We ran PBE0-D3(BJ) on the gas-phase reaction ZnH(SiH3) → ZnH + SiH3 and found that its interatomic distance from zinc to the silicon atom of the leaving ligand in the reactant is 2.358 Å, its overall Wiberg-Mayer bond order between the leaving ligand and the rest of the complex is 0.59, its relaxed force constant (1/compliance constant) of the scissile bond is 135 N/m, its q<sub>Bader</sub>(LG), reactant (LG = leaving group) is -0.13 e and its electronic dissociation energy to unrelaxed fragments is 292 kJ mol⁻¹.